We ran r²SCAN on the (112) surface plane of tetragonal ordered In0.5Al0.5P (P-4m2, #115) (outermost layer P, subsurface InAl) and found that its surface relaxation Δz of the outer P atoms (relative to the slab center, outward positive) is 0.19 Å.